Simulation summary

* otherwise chlorine-covered germanium (001)-(2×1) surface, reaction SiCl4(g) → SiCl3* + Cl* (dissociative adsorption) at the two atoms of one dimer (bare Ge and bare Ge), 2.56 nm² surface cell: HSE06-D3(BJ)//r2SCAN+rVV10 with a ωB97M-V cluster correction (remark: r2SCAN+rVV10 missed its lab check on barriers) surface reaction barrier from the adsorbed reactant, E_act 1.07 eV, apparent barrier referenced to separated reactants 0.32 eV, reverse activation barrier E_a(rev) 1.72 eV, effective energy barrier (largest climb from any state to any later state on the path) 1.07 eV
* hydroxylated α-cristobalite SiO2(101) (single silanols, 4.9 OH/nm²), reaction O-SiH3* + iPrOH → O-SiH2(OiPr)* + H2 (co-reactant's ligand exchange; following O-H* + SiH3(NiPr2) → O-SiH3* + HNiPr2; the grafted Si is bonded to one O of the surface), 1.63 nm² supercell: rev-vdW-DF2//r2SCAN+rVV10 (remark: r2SCAN+rVV10 missed its lab check on barriers; a higher saddle may lie on the way) E(TS) − E(adsorbed reactants) 1.33 eV, E(TS) − E(separated reactants) 0.47 eV, backward activation energy from the adsorbed product complex 1.92 eV